First-principles data

compound, symmetry, case, expt., method, result
orthorhombic ScV2B2C, "Cmmm, No. 65", -, -, r2SCAN, volumetric mass density 4.87 g/cm3; ΔE vs. competing phases 79 meV per atom; E_coh 6.30 eV/atom; density of states at the Fermi energy 0.43 per eV per atom
cubic CuBeP, "F-43m, No. 216", -, -, r2SCAN, volumetric mass density 4.55 g/cm3
cubic FeBe4Si, "F-43m, No. 216", -, -, PBE, volumetric mass density 3.99 g/cm3; ΔE vs. competing phases -63 meV per atom; E_coh 4.31 eV/atom
RbMnFeCl6, F-43m, -, -, r²SCAN+U+rVV10, volumetric mass density 2.92 g/cm3; ΔE vs. competing phases 76 meV per atom
sulvanite-type Cu3TaSe4, P-43m, -, -, r2SCAN, volumetric mass density 6.27 g/cm3; ΔE vs. competing phases -90 meV per atom; E_coh 4.32 eV/atom
cubic Na2ReCl6, "Fm-3m, No. 225", -, -, r²SCAN+rVV10, volumetric mass density 3.39 g/cm3; ΔE vs. competing phases 87 meV per atom; E_coh 3.43 eV/atom
K2CrReO6, P63mc, -, -, r²SCAN+U, volumetric mass density 5.25 g/cm3
cubic ordered Cs0.5K0.5HgF3, "Fm-3m, No. 225", -, -, r2SCAN, volumetric mass density 6.04 g/cm3; ΔE vs. competing phases 28 meV per atom; E_coh 2.93 eV/atom
LiV2O4 spinel, -, -, -, r2SCAN, volumetric mass density 4.15 g/cm3; ΔE vs. competing phases 7 meV per atom; E_coh 5.80 eV/atom; density of states at the Fermi energy 0.15 per eV per atom
Y2CAs, I-42d, -, -, r2SCAN, volumetric mass density 5.65 g/cm3; ΔE vs. competing phases 92 meV per atom; E_coh 5.73 eV/atom; density of states at the Fermi energy 0.15 per eV per atom
tetragonal BaPdSi2O6, "I4/mmm, No. 139", -, -, r²SCAN+rVV10, volumetric mass density 4.67 g/cm3; ΔE vs. competing phases 21 meV per atom; E_coh 6.01 eV/atom
half-Heusler TiPtSn, F-43m, -, -, r2SCAN, volumetric mass density 10.14 g/cm3; E_coh 5.48 eV/atom
hexagonal Gd2Ru3Ir, "P63/mmc, No. 194", -, -, r2SCAN, volumetric mass density 12.51 g/cm3; ΔE vs. competing phases -16 meV per atom; E_coh 6.09 eV/atom; density of states at the Fermi energy 0.98 per eV per atom
monoclinic Na3Mn2Sb3O12, "P2, No. 3", -, -, r²SCAN+U, volumetric mass density 4.49 g/cm3; ΔE vs. competing phases 103 meV per atom
LiSrSbF6, Pmn21, -, -, r²SCAN+rVV10, volumetric mass density 4.23 g/cm3; E_coh 4.42 eV/atom
monoclinic Li2Cu2O3, "C2/m, No. 12", -, -, r2SCAN, volumetric mass density 4.68 g/cm3; E_coh 4.06 eV/atom
tetragonal YFe2Si2, "I4/mmm, No. 139", -, -, r2SCAN, volumetric mass density 5.47 g/cm3; E_coh 5.14 eV/atom; density of states at the Fermi energy 0.27 per eV per atom
rhombohedral CsMnVO4, "R-3m, No. 166", -, -, PBE+U, volumetric mass density 3.45 g/cm3
CsGdZnSe3, Cmcm, -, "density 5.439 g/cm³ (orthorhombic, 153 K, X-ray density from lattice parameters)", r²SCAN+rVV10, volumetric mass density 5.46 g/cm3; ΔE vs. competing phases -24 meV per atom; E_coh 4.12 eV/atom
orthorhombic CaPt, "Cmcm, No. 63", -, -, r2SCAN, volumetric mass density 8.57 g/cm3; ΔE vs. competing phases 33 meV per atom; E_coh 4.82 eV/atom; density of states at the Fermi energy 0.13 per eV per atom
hexagonal Mo2Fe3Si, "P63/mmc, No. 194", -, -, r2SCAN, volumetric mass density 8.44 g/cm3; ΔE vs. competing phases 23 meV per atom; E_coh 5.17 eV/atom; density of states at the Fermi energy 0.50 per eV per atom
trigonal Ca8Ni, "P-3m1, No. 164", -, -, PBE, volumetric mass density 1.82 g/cm3; ΔE vs. competing phases 4 meV per atom; E_coh 2.26 eV/atom; density of states at the Fermi energy 0.87 per eV per atom
monoclinic potassium hexachloroniobate(V), "P21, No. 4", -, -, r²SCAN+rVV10, volumetric mass density 2.57 g/cm3; E_coh 3.73 eV/atom
Fe3NiN, Pm-3m, -, -, PBE, volumetric mass density 7.44 g/cm3; ΔE vs. competing phases 27 meV per atom; E_coh 5.01 eV/atom; density of states at the Fermi energy 0.92 per eV per atom
cubic W7Al, "Im-3m, No. 229", -, -, r2SCAN, volumetric mass density 17.36 g/cm3; E_coh 7.33 eV/atom; density of states at the Fermi energy 0.847 per eV per atom
monoclinic CaLa2NiO6, "P21/c, No. 14", -, -, PBE, volumetric mass density 5.98 g/cm3; E_coh 5.91 eV/atom
tetragonal magnesium cobalt hydride, -, -, density 2.882 g/cm³, r2SCAN, volumetric mass density 2.93 g/cm3; ΔE vs. competing phases -66 meV per atom; E_coh 2.78 eV/atom
orthorhombic LiCaAs, "Pnma, No. 62", -, -, r2SCAN, volumetric mass density 3.30 g/cm3; ΔE vs. competing phases -81 meV per atom; E_coh 3.41 eV/atom
monoclinic Rb7Fe2F11, "C2/m, No. 12", -, -, r²SCAN+U, volumetric mass density 4.03 g/cm3; ΔE vs. competing phases 16 meV per atom
orthorhombic MnRhGe, "Pnma, No. 62", -, -, r²SCAN+rVV10, volumetric mass density 8.69 g/cm3; ΔE vs. competing phases 25 meV per atom; E_coh 4.96 eV/atom; density of states at the Fermi energy 0.25 per eV per atom
orthorhombic Li5OCl3, "Cmcm, No. 63", spin-unpolarized, -, r2SCAN, volumetric mass density 2.02 g/cm3; E_coh 3.63 eV/atom
tetragonal K2MgPdF6, "P4/mmm, No. 123", -, -, r2SCAN, volumetric mass density 3.77 g/cm3; ΔE vs. competing phases 17 meV per atom; E_coh 4.10 eV/atom